Relaxed structures from a DFT study of interstitial H inside the layer in free-standing monolayer 1T-HfSe2

They can include metastable forms and reference structures, such as a clean host or a free molecule. Learned potentials proposed many of the starting structures, and made any amorphous part.

A slab (HHf36Se72, charge +2, net moment 1 μB), relaxed in r2SCAN+rVV10:
109
Lattice="22.5286 0 0 -11.2643 19.5103 0 0 0 19" pbc="T T F"
H 7.524 17.332 7.255
Se -1.873 7.583 8.542
Se 1.885 7.58 8.55
Se 16.89 7.585 8.546
Se -3.758 10.837 8.533
Se 0.003 10.833 8.538
Se 15.013 10.835 8.549
Se -5.635 14.096 8.544
Se -1.882 14.096 8.537
Se -3.757 17.352 8.55
Se 1.867 1.077 8.589
Se 5.627 1.085 8.571
Se 9.389 1.086 8.567
Se 13.15 1.08 8.58
Se 16.905 1.09 8.603
Se 20.644 1.087 8.607
Se 0.011 4.331 8.561
Se 3.755 4.33 8.571
Se 7.508 4.335 8.568
Se 11.261 4.333 8.569
Se 15.007 4.336 8.559
Se 18.774 4.337 8.566
Se 5.636 7.588 8.569
Se 9.382 7.59 8.573
Se 13.133 7.584 8.558
Se 3.763 10.83 8.557
Se 7.511 10.849 8.589
Se 11.258 10.831 8.568
Se 1.876 14.088 8.561
Se 5.625 14.092 8.604
Se 9.397 14.096 8.614
Se 13.142 14.089 8.573
Se 3.755 17.332 8.6
Se 11.261 17.332 8.614
Se -7.509 17.352 8.564
Se -0.003 17.352 8.554
Se 7.512 17.338 8.723
Hf 3.762 0.01 10.141
Hf 7.509 0.005 10.125
Hf 11.256 0.01 10.132
Hf -1.849 3.303 10.123
Hf 1.89 3.252 10.14
Hf 5.637 3.254 10.13
Hf 9.382 3.254 10.128
Hf 13.129 3.254 10.135
Hf 16.868 3.303 10.119
Hf -3.755 6.521 10.101
Hf 0.008 6.516 10.11
Hf 3.759 6.5 10.126
Hf 7.509 6.498 10.13
Hf 11.259 6.5 10.128
Hf 15.011 6.516 10.115
Hf 1.868 9.739 10.107
Hf 5.636 9.742 10.137
Hf 9.383 9.743 10.144
Hf 13.15 9.74 10.119
Hf -5.629 9.756 10.097
Hf -1.882 9.757 10.09
Hf -7.493 12.997 10.107
Hf -3.755 13.002 10.09
Hf -0.017 12.996 10.091
Hf 3.723 12.953 10.12
Hf 11.296 12.956 10.132
Hf -9.33 16.257 10.127
Hf -5.618 16.258 10.112
Hf -1.896 16.258 10.106
Hf 1.815 16.256 10.117
Hf 0.009 0.005 10.173
Hf 15.009 0.005 10.161
Hf 18.773 0.174 10.234
Hf 7.51 12.994 10.172
Hf 5.476 16.167 10.228
Hf 9.535 16.169 10.247
Se -0.003 2.184 11.7
Se 3.759 2.17 11.697
Se 7.51 2.166 11.688
Se 11.261 2.167 11.691
Se 15.019 2.181 11.694
Se 18.772 2.258 11.734
Se -1.876 5.445 11.677
Se 1.874 5.428 11.681
Se 5.63 5.42 11.688
Se 9.386 5.418 11.688
Se 13.144 5.426 11.682
Se 16.896 5.444 11.678
Se -3.753 8.68 11.66
Se -0.008 8.676 11.665
Se 3.744 8.671 11.679
Se 7.507 8.667 11.697
Se 11.273 8.668 11.686
Se 15.029 8.675 11.674
Se -5.622 11.919 11.661
Se -1.885 11.919 11.654
Se 1.852 11.908 11.672
Se 5.616 11.917 11.699
Se 9.399 11.916 11.705
Se 13.165 11.908 11.685
Se 3.674 15.128 11.731
Se 11.344 15.128 11.745
Se -7.485 15.163 11.681
Se -3.753 15.165 11.665
Se -0.024 15.16 11.671
Se 7.504 15.207 11.679
Se -9.375 18.418 11.703
Se -5.625 18.419 11.682
Se -1.881 18.417 11.677
Se 1.866 18.416 11.692
Se 5.659 18.407 11.669
Se 9.355 18.412 11.68

A slab (HHf36Se72, charge +1), relaxed in r2SCAN+rVV10:
109
Lattice="22.5286 0 0 -11.2643 19.5103 0 0 0 19" pbc="T T F"
H 7.534 17.36 7.271
Se -1.87 7.585 8.531
Se 1.888 7.581 8.546
Se 13.132 7.582 8.545
Se 16.89 7.585 8.53
Se -3.754 10.84 8.518
Se 0.007 10.835 8.529
Se 3.764 10.83 8.549
Se 11.256 10.831 8.55
Se 15.013 10.836 8.529
Se -5.631 14.1 8.53
Se -1.878 14.1 8.53
Se -3.754 17.356 8.547
Se 1.868 1.08 8.582
Se 5.63 1.089 8.57
Se 9.39 1.089 8.57
Se 13.152 1.079 8.581
Se 16.911 1.084 8.602
Se 20.64 1.084 8.601
Se 0.013 4.333 8.553
Se 3.757 4.332 8.569
Se 7.51 4.337 8.569
Se 11.263 4.332 8.569
Se 15.008 4.333 8.552
Se 18.775 4.336 8.555
Se 5.637 7.589 8.568
Se 9.383 7.589 8.568
Se 7.51 10.852 8.578
Se 1.878 14.092 8.552
Se 5.626 14.102 8.596
Se 9.392 14.105 8.599
Se 13.141 14.092 8.553
Se 3.761 17.334 8.597
Se 11.258 17.335 8.601
Se -7.505 17.356 8.552
Se -0.004 17.356 8.551
Se 7.513 17.346 8.736
Hf 3.765 0.012 10.133
Hf 7.511 0.007 10.126
Hf 11.257 0.012 10.133
Hf -1.846 3.306 10.11
Hf 1.892 3.255 10.133
Hf 5.638 3.256 10.129
Hf 9.384 3.256 10.129
Hf 13.131 3.254 10.132
Hf 16.868 3.302 10.11
Hf -3.755 6.522 10.085
Hf 0.009 6.519 10.102
Hf 3.761 6.502 10.124
Hf 7.511 6.5 10.128
Hf 11.261 6.502 10.123
Hf 15.012 6.517 10.102
Hf 1.87 9.741 10.101
Hf 5.638 9.744 10.13
Hf 9.383 9.745 10.13
Hf 13.15 9.741 10.1
Hf -5.628 9.758 10.077
Hf -1.882 9.757 10.077
Hf -7.493 12.998 10.083
Hf -3.754 13.003 10.076
Hf -0.017 12.997 10.082
Hf 3.725 12.954 10.105
Hf 11.295 12.957 10.107
Hf -9.326 16.259 10.107
Hf -5.616 16.259 10.102
Hf -1.895 16.26 10.102
Hf 1.814 16.258 10.106
Hf 0.013 0.007 10.162
Hf 15.01 0.005 10.158
Hf 18.778 0.178 10.238
Hf 7.509 12.998 10.157
Hf 5.475 16.171 10.231
Hf 9.541 16.172 10.235
Se -3.754 8.682 11.641
Se -5.624 11.92 11.641
Se -1.885 11.92 11.641
Se -0.004 2.185 11.689
Se 3.757 2.17 11.69
Se 7.51 2.168 11.686
Se 11.264 2.17 11.69
Se 15.024 2.183 11.688
Se 18.775 2.266 11.729
Se -1.878 5.447 11.663
Se 1.872 5.43 11.673
Se 5.632 5.422 11.685
Se 9.389 5.422 11.685
Se 13.149 5.429 11.673
Se 16.898 5.447 11.663
Se -0.01 8.679 11.654
Se 3.745 8.674 11.672
Se 7.51 8.672 11.688
Se 11.275 8.674 11.672
Se 15.03 8.679 11.654
Se 1.855 11.912 11.66
Se 5.617 11.921 11.685
Se 9.402 11.921 11.685
Se 13.165 11.912 11.661
Se 3.672 15.127 11.724
Se 11.349 15.127 11.726
Se -7.487 15.161 11.662
Se -3.754 15.163 11.655
Se -0.021 15.161 11.662
Se 7.509 15.209 11.668
Se -9.375 18.415 11.688
Se -5.627 18.418 11.674
Se -1.881 18.417 11.673
Se 1.867 18.415 11.687
Se 5.659 18.41 11.67
Se 9.362 18.413 11.676

A slab (HHf36Se72, charge +1), relaxed in r2SCAN+rVV10:
109
Lattice="22.5286 0 0 -11.2643 19.5103 0 0 0 19" pbc="T T F"
H 7.512 18.543 7.723
Se 7.512 17.06 7.873
Se -3.753 10.838 8.047
Se -5.63 14.095 8.05
Se -1.876 14.095 8.048
Se 1.867 1.085 8.087
Se 5.63 1.088 8.076
Se 9.393 1.089 8.075
Se 13.155 1.087 8.086
Se 16.949 1.07 8.138
Se 20.602 1.069 8.138
Se 0.01 4.33 8.072
Se 3.755 4.333 8.085
Se 7.512 4.337 8.081
Se 11.268 4.334 8.085
Se 15.014 4.33 8.074
Se 18.775 4.335 8.085
Se -1.869 7.585 8.06
Se 1.886 7.58 8.068
Se 5.637 7.587 8.085
Se 9.387 7.587 8.086
Se 13.138 7.581 8.071
Se 16.892 7.585 8.061
Se 0.007 10.835 8.054
Se 3.765 10.83 8.066
Se 7.513 10.84 8.089
Se 11.26 10.829 8.07
Se 15.016 10.835 8.057
Se 1.882 14.09 8.059
Se 5.636 14.087 8.087
Se 9.391 14.085 8.089
Se 13.142 14.09 8.062
Se -7.506 17.354 8.059
Se -3.753 17.351 8.057
Se 0.001 17.354 8.057
Se 3.763 17.352 8.086
Se 11.26 17.351 8.087
Hf 3.765 0.004 9.636
Hf 7.511 0.003 9.627
Hf 11.257 0.004 9.635
Hf -1.832 3.314 9.627
Hf 5.64 3.254 9.639
Hf 9.383 3.254 9.639
Hf 16.856 3.316 9.63
Hf -3.752 6.524 9.613
Hf 0.016 6.529 9.628
Hf 3.764 6.502 9.643
Hf 7.512 6.502 9.643
Hf 11.259 6.502 9.645
Hf 15.008 6.53 9.63
Hf 5.639 9.747 9.646
Hf 9.386 9.747 9.648
Hf -5.626 9.763 9.607
Hf -1.879 9.762 9.606
Hf 1.879 9.753 9.621
Hf 13.145 9.754 9.625
Hf -7.497 13.003 9.606
Hf -3.753 13.008 9.602
Hf -0.008 13.003 9.602
Hf 3.739 12.976 9.617
Hf 11.284 12.977 9.621
Hf -9.349 16.258 9.61
Hf -5.621 16.259 9.613
Hf -1.886 16.259 9.611
Hf 1.842 16.258 9.608
Hf 0.016 0.003 9.652
Hf 15.004 0.006 9.651
Hf 1.897 3.252 9.653
Hf 13.126 3.254 9.654
Hf 7.512 12.993 9.656
Hf 5.545 16.211 9.68
Hf 9.476 16.212 9.681
Hf 18.773 0.187 9.845
Se -0.001 2.175 11.199
Se 3.76 2.163 11.2
Se 7.511 2.163 11.193
Se 11.263 2.162 11.2
Se 15.023 2.175 11.2
Se -1.877 5.437 11.189
Se 1.875 5.426 11.192
Se 5.634 5.417 11.199
Se 9.389 5.417 11.2
Se 13.149 5.426 11.194
Se 16.901 5.438 11.191
Se -3.752 8.682 11.171
Se -0.005 8.678 11.179
Se 3.749 8.675 11.19
Se 7.511 8.67 11.204
Se 11.274 8.674 11.193
Se 15.03 8.677 11.182
Se -5.626 11.926 11.166
Se -1.878 11.926 11.164
Se 1.867 11.92 11.176
Se 5.624 11.925 11.195
Se 9.399 11.925 11.198
Se 13.158 11.919 11.18
Se -7.499 15.172 11.172
Se -3.752 15.171 11.168
Se -0.006 15.171 11.169
Se 3.719 15.153 11.193
Se 7.512 15.201 11.169
Se 11.305 15.154 11.196
Se -9.381 18.417 11.192
Se -5.628 18.419 11.181
Se -1.877 18.419 11.18
Se 1.875 18.416 11.19
Se 5.65 18.395 11.183
Se 9.371 18.395 11.183
Se 18.776 2.26 11.277

A slab (HHf36Se72, net moment 1 μB), relaxed in r2SCAN+rVV10:
109
Lattice="22.5286 0 0 -11.2643 19.5103 0 0 0 19" pbc="T T F"
H 7.525 18.581 7.741
Se 7.522 17.083 7.888
Se -3.743 10.832 8.048
Se 1.882 1.078 8.078
Se 5.641 1.083 8.071
Se 9.403 1.083 8.072
Se 13.162 1.079 8.079
Se 16.944 1.068 8.116
Se 20.629 1.068 8.115
Se 0.017 4.327 8.061
Se 3.765 4.329 8.073
Se 7.522 4.332 8.073
Se 11.279 4.329 8.075
Se 15.027 4.327 8.063
Se 18.786 4.331 8.069
Se -1.861 7.579 8.061
Se 1.894 7.576 8.064
Se 5.647 7.583 8.075
Se 9.398 7.583 8.076
Se 13.15 7.575 8.066
Se 16.904 7.579 8.062
Se 0.015 10.83 8.051
Se 3.773 10.827 8.058
Se 7.522 10.84 8.074
Se 11.272 10.827 8.058
Se 15.028 10.83 8.052
Se -5.619 14.089 8.052
Se -1.866 14.089 8.051
Se 1.89 14.085 8.059
Se 5.64 14.084 8.077
Se 9.403 14.084 8.078
Se 13.154 14.085 8.059
Se -7.496 17.347 8.056
Se -3.742 17.345 8.055
Se 0.011 17.348 8.056
Se 3.772 17.343 8.071
Se 11.272 17.343 8.071
Hf 0.022 0 9.641
Hf 3.771 0.001 9.631
Hf 7.522 -0.001 9.625
Hf 11.272 0.001 9.632
Hf 15.021 0 9.642
Hf 1.894 3.248 9.639
Hf 13.15 3.248 9.642
Hf -1.835 3.296 9.622
Hf 5.646 3.252 9.631
Hf 9.397 3.252 9.632
Hf 16.879 3.296 9.622
Hf -3.742 6.509 9.616
Hf 0.02 6.516 9.625
Hf 3.769 6.5 9.632
Hf 7.521 6.502 9.632
Hf 11.274 6.5 9.633
Hf 15.023 6.516 9.627
Hf 1.887 9.748 9.618
Hf 5.645 9.747 9.633
Hf 9.398 9.747 9.634
Hf 13.156 9.749 9.619
Hf -5.617 9.752 9.61
Hf -1.867 9.752 9.61
Hf -7.49 12.997 9.606
Hf -3.742 12.998 9.606
Hf 0.005 12.997 9.606
Hf 3.752 12.978 9.614
Hf 7.522 12.999 9.638
Hf 11.292 12.978 9.614
Hf -9.346 16.256 9.608
Hf -5.612 16.252 9.612
Hf -1.872 16.252 9.612
Hf 1.861 16.256 9.607
Hf 5.56 16.213 9.673
Hf 9.484 16.214 9.674
Hf 18.786 0.154 9.794
Se 0.009 2.17 11.198
Se 3.767 2.162 11.191
Se 7.522 2.162 11.188
Se 11.276 2.162 11.193
Se 15.035 2.17 11.199
Se -1.867 5.429 11.185
Se 1.886 5.42 11.185
Se 5.644 5.416 11.188
Se 9.4 5.416 11.189
Se 13.157 5.421 11.186
Se 16.911 5.428 11.186
Se -3.742 8.673 11.176
Se 0.007 8.671 11.181
Se 3.761 8.671 11.186
Se 7.522 8.669 11.193
Se 11.282 8.671 11.187
Se 15.037 8.671 11.182
Se -5.616 11.921 11.166
Se -1.868 11.921 11.166
Se 1.879 11.918 11.174
Se 5.638 11.924 11.184
Se 9.406 11.924 11.185
Se 13.165 11.918 11.174
Se -7.491 15.169 11.173
Se -3.742 15.167 11.169
Se 0.006 15.168 11.172
Se 3.731 15.153 11.196
Se 7.522 15.198 11.168
Se 11.313 15.153 11.196
Se -9.37 18.415 11.184
Se -5.618 18.417 11.176
Se -1.867 18.417 11.177
Se 1.886 18.415 11.185
Se 5.659 18.403 11.176
Se 9.385 18.403 11.175
Se 18.787 2.23 11.259

A slab (HHf36Se72, net moment 1 μB), relaxed in r2SCAN+rVV10:
109
Lattice="22.5286 0 0 -11.2643 19.5103 0 0 0 19" pbc="T T F"
Se 20.649 1.164 7.85
Se 7.44 17.306 7.847
Se 11.334 17.303 7.843
Se 1.859 1.074 7.912
Se 5.629 1.082 7.923
Se 9.388 1.083 7.93
Se 13.145 1.082 7.927
Se 16.913 1.075 7.919
Se -0.005 4.34 7.927
Se 3.751 4.333 7.924
Se 7.51 4.334 7.927
Se 11.266 4.334 7.929
Se 15.024 4.334 7.928
Se 18.778 4.338 7.929
Se -1.877 7.586 7.932
Se 1.878 7.587 7.929
Se 5.631 7.586 7.928
Se 9.388 7.586 7.925
Se 13.144 7.586 7.93
Se 16.896 7.585 7.93
Se -3.755 10.837 7.928
Se 0.001 10.837 7.928
Se 3.755 10.838 7.925
Se 7.509 10.842 7.919
Se 11.266 10.842 7.919
Se 15.02 10.836 7.925
Se -5.63 14.09 7.925
Se -1.877 14.092 7.927
Se 1.878 14.092 7.927
Se 5.626 14.096 7.921
Se 9.387 14.112 7.908
Se 13.148 14.092 7.918
Se -7.506 17.338 7.92
Se -3.752 17.344 7.926
Se 0.002 17.345 7.927
Se 3.756 17.338 7.925
H 9.384 18.428 8.817
Hf 9.387 16.335 9.415
Hf 7.581 19.468 9.422
Hf 11.2 19.472 9.417
Hf 7.506 0.002 9.484
Hf 11.271 0.002 9.488
Hf 1.866 3.238 9.472
Hf 5.626 3.248 9.478
Hf 13.148 3.248 9.481
Hf 16.908 3.235 9.478
Hf -1.878 3.267 9.511
Hf 9.387 3.251 9.484
Hf 0.005 6.504 9.485
Hf 3.755 6.499 9.485
Hf 7.509 6.503 9.482
Hf 11.265 6.504 9.483
Hf 15.021 6.497 9.489
Hf 18.769 6.504 9.486
Hf -5.633 9.754 9.486
Hf -1.877 9.754 9.484
Hf 1.879 9.754 9.486
Hf 5.637 9.758 9.482
Hf 9.387 9.762 9.473
Hf 13.138 9.757 9.483
Hf -3.753 13.006 9.481
Hf 0.001 13.007 9.482
Hf 3.757 13.001 9.479
Hf 7.517 13.024 9.465
Hf 11.259 13.022 9.465
Hf 15.019 13.002 9.477
Hf -9.374 16.25 9.498
Hf -5.629 16.261 9.478
Hf -1.878 16.26 9.485
Hf 1.873 16.263 9.482
Hf 5.617 16.251 9.508
Hf -7.525 19.506 9.47
Hf 3.775 19.508 9.475
Se -0.007 2.128 11.01
Se 18.784 2.131 11.015
Se 3.745 2.16 11.03
Se 7.505 2.168 11.039
Se 11.268 2.169 11.041
Se 15.029 2.161 11.036
Se -1.876 5.425 11.05
Se 1.876 5.408 11.037
Se 5.632 5.415 11.038
Se 9.387 5.42 11.04
Se 13.142 5.416 11.041
Se 16.899 5.41 11.04
Se -3.755 8.672 11.042
Se 0.001 8.672 11.042
Se 3.758 8.67 11.038
Se 7.514 8.675 11.035
Se 11.261 8.676 11.036
Se 15.017 8.672 11.04
Se -5.633 11.924 11.038
Se -1.877 11.924 11.039
Se 1.879 11.924 11.039
Se 5.642 11.931 11.031
Se 9.388 11.936 11.025
Se 13.133 11.933 11.031
Se -7.504 15.171 11.04
Se -3.755 15.175 11.038
Se 0.002 15.175 11.04
Se 3.751 15.171 11.045
Se 7.54 15.198 11.006
Se 11.239 15.201 11.004
Se -9.424 18.435 11.006
Se -5.644 18.428 11.033
Se -1.879 18.428 11.039
Se 1.888 18.428 11.037
Se 5.668 18.436 11.012
Se 9.387 18.425 11.157

A slab (HHf36Se72, net moment 1 μB), relaxed in r2SCAN+rVV10:
109
Lattice="22.5286 0 0 -11.2643 19.5103 0 0 0 19" pbc="T T F"
Se 20.65 1.256 7.79
Se 7.36 17.258 7.789
Se 11.413 17.257 7.785
Se 1.85 1.068 7.891
Se 5.635 1.077 7.93
Se 13.141 1.077 7.937
Se 16.924 1.069 7.899
Se 3.75 4.34 7.93
Se 7.511 4.335 7.938
Se 11.266 4.335 7.941
Se 15.025 4.34 7.938
Se 0.002 4.372 7.933
Se 18.77 4.372 7.937
Se 5.626 7.59 7.948
Se 9.389 7.585 7.937
Se 7.504 10.841 7.929
Se 11.272 10.84 7.929
Se 5.602 14.071 7.931
Se 9.387 14.124 7.89
Se 13.173 14.069 7.929
Se -7.475 17.327 7.929
Se 3.722 17.328 7.935
Se 9.389 1.077 7.952
Se -1.878 7.598 7.975
Se 1.875 7.597 7.962
Se 13.15 7.589 7.952
Se 16.899 7.596 7.966
Se -3.752 10.839 7.982
Se -0.003 10.84 7.981
Se 3.745 10.836 7.96
Se 15.03 10.834 7.962
Se -5.62 14.084 7.97
Se -1.877 14.088 7.981
Se 1.867 14.086 7.972
Se -3.745 17.336 7.961
Se -0.007 17.337 7.964
H 9.387 18.426 8.747
Hf 9.387 16.462 9.337
Hf 7.688 19.407 9.342
Hf 11.087 19.407 9.338
Hf 7.495 0 9.506
Hf 11.279 0.001 9.511
Hf 1.843 3.207 9.459
Hf 5.614 3.241 9.478
Hf 9.388 3.248 9.496
Hf 13.161 3.241 9.484
Hf 16.933 3.206 9.468
Hf -1.876 3.253 9.508
Hf 0.005 6.496 9.523
Hf 3.748 6.49 9.506
Hf 7.507 6.505 9.493
Hf 11.268 6.505 9.496
Hf 15.027 6.49 9.512
Hf 18.77 6.495 9.526
Hf -1.877 9.751 9.541
Hf 1.882 9.753 9.534
Hf 5.64 9.767 9.504
Hf 9.388 9.776 9.476
Hf 13.135 9.767 9.506
Hf 16.892 9.752 9.537
Hf -3.757 13.008 9.539
Hf 0.003 13.008 9.539
Hf 3.764 13.007 9.519
Hf 15.012 13.007 9.519
Hf 7.53 13.059 9.458
Hf 11.245 13.06 9.459
Hf -9.384 16.258 9.5
Hf -5.635 16.265 9.519
Hf -1.877 16.263 9.535
Hf 1.881 16.266 9.523
Hf 5.63 16.258 9.507
Hf -7.565 19.501 9.459
Hf 3.81 19.502 9.466
Se -0.017 2.095 10.979
Se 18.795 2.095 10.984
Se 3.734 2.154 11.026
Se 15.041 2.155 11.033
Se 5.634 5.408 11.05
Se 7.521 8.676 11.049
Se 5.661 11.937 11.05
Se 9.388 11.948 11.024
Se 13.114 11.939 11.05
Se 7.564 15.226 10.977
Se 11.214 15.227 10.976
Se -9.457 18.444 10.976
Se 5.705 18.444 10.982
Se 7.5 2.175 11.051
Se 11.273 2.175 11.055
Se -1.875 5.416 11.074
Se 1.88 5.388 11.052
Se 9.386 5.42 11.052
Se 13.139 5.409 11.056
Se 16.896 5.389 11.058
Se -3.759 8.667 11.091
Se 0.007 8.667 11.088
Se 3.77 8.664 11.068
Se 11.253 8.677 11.051
Se 15.005 8.665 11.072
Se -5.639 11.922 11.087
Se -1.877 11.923 11.096
Se 1.885 11.92 11.087
Se -7.511 15.176 11.068
Se -3.757 15.182 11.087
Se 0.002 15.181 11.089
Se 3.758 15.174 11.072
Se -5.659 18.443 11.05
Se -1.878 18.441 11.071
Se 1.903 18.442 11.056
Se 9.389 18.426 11.215

A slab (HHf36Se72, net moment 1 μB), relaxed in r2SCAN+rVV10:
109
Lattice="22.5286 0 0 -11.2643 19.5103 0 0 0 19" pbc="T T F"
H 7.531 17.361 7.266
Se 0.009 4.335 8.536
Se 7.51 4.337 8.545
Se 15.012 4.336 8.537
Se 18.775 4.342 8.548
Se -1.871 7.587 8.532
Se 1.886 7.585 8.54
Se 13.135 7.584 8.54
Se 16.892 7.587 8.533
Se -3.754 10.84 8.519
Se 0.005 10.836 8.533
Se 3.76 10.835 8.539
Se 11.261 10.833 8.536
Se 15.017 10.836 8.532
Se -5.63 14.097 8.531
Se -1.878 14.097 8.533
Se 13.147 14.089 8.546
Se -7.505 17.351 8.534
Se -3.753 17.352 8.54
Se -0.001 17.351 8.54
Se 1.867 1.079 8.564
Se 5.631 1.086 8.551
Se 9.391 1.085 8.553
Se 13.153 1.078 8.567
Se 16.907 1.088 8.588
Se 20.641 1.086 8.586
Se 3.755 4.334 8.552
Se 11.266 4.334 8.552
Se 5.635 7.591 8.552
Se 9.385 7.59 8.551
Se 7.51 10.853 8.566
Se 1.873 14.09 8.552
Se 5.624 14.099 8.589
Se 9.395 14.099 8.585
Se 3.757 17.333 8.59
Se 11.261 17.334 8.584
Se 7.51 17.344 8.731
Hf 0.008 0.005 10.146
Hf 3.761 0.008 10.115
Hf 7.511 0.005 10.108
Hf 11.261 0.008 10.119
Hf 15.014 0.004 10.149
Hf -1.851 3.301 10.101
Hf 1.887 3.253 10.115
Hf 5.636 3.254 10.107
Hf 9.386 3.254 10.108
Hf 13.135 3.254 10.117
Hf 16.872 3.3 10.102
Hf -3.755 6.521 10.087
Hf 0.008 6.516 10.097
Hf 3.759 6.503 10.108
Hf 7.511 6.503 10.107
Hf 11.262 6.503 10.107
Hf 15.013 6.517 10.099
Hf 1.87 9.743 10.1
Hf 5.637 9.749 10.117
Hf 9.385 9.749 10.116
Hf 13.15 9.744 10.098
Hf -5.628 9.758 10.084
Hf -1.881 9.757 10.083
Hf -7.494 12.999 10.086
Hf -3.755 13.003 10.083
Hf -0.015 12.998 10.089
Hf 3.725 12.961 10.106
Hf 7.511 13.001 10.147
Hf 11.294 12.962 10.1
Hf -9.332 16.257 10.099
Hf -5.618 16.259 10.097
Hf -1.893 16.259 10.1
Hf 1.82 16.256 10.107
Hf 18.776 0.177 10.219
Hf 5.475 16.17 10.221
Hf 9.54 16.172 10.217
Se -3.754 8.679 11.646
Se -5.626 11.921 11.646
Se -1.884 11.92 11.647
Se -0.001 2.183 11.675
Se 3.758 2.17 11.675
Se 7.51 2.169 11.665
Se 11.263 2.171 11.677
Se 15.022 2.184 11.678
Se 18.775 2.259 11.73
Se -1.877 5.443 11.658
Se 1.876 5.427 11.661
Se 5.633 5.421 11.665
Se 9.388 5.421 11.664
Se 13.144 5.427 11.662
Se 16.898 5.444 11.659
Se -0.006 8.675 11.66
Se 3.749 8.671 11.662
Se 7.511 8.67 11.676
Se 11.272 8.671 11.661
Se 15.026 8.677 11.66
Se 1.857 11.912 11.661
Se 5.62 11.919 11.678
Se 9.402 11.919 11.676
Se 13.163 11.913 11.658
Se 3.678 15.13 11.734
Se 11.343 15.131 11.727
Se -7.489 15.164 11.657
Se -3.755 15.168 11.66
Se -0.02 15.163 11.662
Se 7.51 15.201 11.658
Se -9.375 18.418 11.674
Se -5.628 18.422 11.661
Se -1.881 18.422 11.663
Se 1.867 18.419 11.68
Se 5.655 18.414 11.66
Se 9.368 18.415 11.66

A slab (HHf36Se72, charge +1), relaxed in HSE06:
109
Lattice="22.623 0 0 -11.3115 19.5921 0 0 0 19" pbc="T T F"
H 7.542 17.416 7.271
Se -1.877 7.619 8.536
Se 1.896 7.615 8.549
Se 13.189 7.615 8.548
Se 16.961 7.618 8.535
Se -3.769 10.885 8.526
Se 0.007 10.88 8.537
Se 15.078 10.88 8.535
Se -5.652 14.157 8.536
Se -1.886 14.157 8.537
Se -3.769 17.426 8.549
Se 1.878 1.084 8.578
Se 5.655 1.092 8.567
Se 9.431 1.092 8.568
Se 13.207 1.084 8.579
Se 16.981 1.091 8.596
Se 20.728 1.092 8.596
Se 0.014 4.354 8.551
Se 3.773 4.352 8.566
Se 7.543 4.355 8.566
Se 11.312 4.351 8.567
Se 15.071 4.353 8.551
Se 18.854 4.357 8.554
Se 5.661 7.621 8.568
Se 9.424 7.621 8.568
Se 3.779 10.874 8.554
Se 7.542 10.896 8.58
Se 11.305 10.875 8.552
Se 1.884 14.149 8.557
Se 13.2 14.149 8.555
Se 5.648 14.158 8.597
Se 9.435 14.16 8.597
Se -7.534 17.427 8.552
Se -0.005 17.427 8.553
Se 3.774 17.404 8.597
Se 11.31 17.405 8.596
Se 7.543 17.416 8.735
Hf 3.78 0.012 10.131
Hf 7.543 0.007 10.125
Hf 11.305 0.012 10.133
Hf -1.852 3.322 10.107
Hf 1.9 3.267 10.131
Hf 5.662 3.269 10.126
Hf 9.424 3.269 10.126
Hf 13.185 3.267 10.132
Hf 16.937 3.321 10.108
Hf 0.011 6.546 10.106
Hf 3.778 6.528 10.125
Hf 7.543 6.527 10.127
Hf 11.308 6.528 10.125
Hf 15.074 6.546 10.106
Hf -3.769 6.551 10.088
Hf -5.651 9.799 10.085
Hf -1.888 9.799 10.086
Hf 1.878 9.781 10.108
Hf 5.663 9.784 10.134
Hf 9.422 9.785 10.133
Hf 13.206 9.781 10.106
Hf 3.739 13.006 10.111
Hf 11.346 13.007 10.109
Hf -7.522 13.052 10.089
Hf -3.769 13.057 10.086
Hf -0.016 13.052 10.091
Hf -9.361 16.327 10.108
Hf -5.637 16.328 10.107
Hf -1.902 16.328 10.108
Hf 1.821 16.326 10.11
Hf 0.011 0.006 10.156
Hf 15.075 0.005 10.157
Hf 18.855 0.186 10.23
Hf 7.542 13.052 10.158
Hf 5.496 16.235 10.23
Hf 9.588 16.235 10.231
Se -0.003 2.192 11.686
Se 3.774 2.179 11.689
Se 7.542 2.177 11.685
Se 11.311 2.179 11.69
Se 15.089 2.191 11.687
Se 18.854 2.276 11.727
Se 1.882 5.45 11.675
Se 5.657 5.443 11.685
Se 9.429 5.443 11.685
Se -1.885 5.467 11.666
Se 13.204 5.45 11.675
Se 16.969 5.467 11.666
Se -3.77 8.716 11.65
Se -0.008 8.713 11.663
Se 3.763 8.708 11.677
Se 7.543 8.706 11.691
Se 11.322 8.709 11.676
Se 15.092 8.713 11.662
Se -5.648 11.969 11.65
Se -1.891 11.969 11.652
Se 1.865 11.961 11.669
Se 5.643 11.97 11.689
Se 9.442 11.971 11.688
Se 13.22 11.962 11.667
Se -7.519 15.226 11.667
Se -3.77 15.228 11.663
Se -0.02 15.226 11.669
Se 3.688 15.19 11.729
Se 11.398 15.19 11.728
Se 7.542 15.274 11.665
Se -9.415 18.494 11.686
Se -5.651 18.497 11.675
Se -1.888 18.497 11.676
Se 1.877 18.494 11.688
Se 5.687 18.487 11.665
Se 9.399 18.488 11.665
